Computed values

We ran r²SCAN+rVV10 on a single Bi adatom on bare GaN(10-10) and found that its shortest distance to an N atom at the most stable adsorption site is 2.28 Å, its h$_{ad}$ at the global-minimum site (zero at the clean surface's outermost atom) is 2.00 Å, its atoms-in-molecules (AIM) charge at the lowest-energy site is 0.33 e and its size of the adatom's Hirshfeld spin moment at its lowest-energy binding site is 0.85 Bohr magnetons.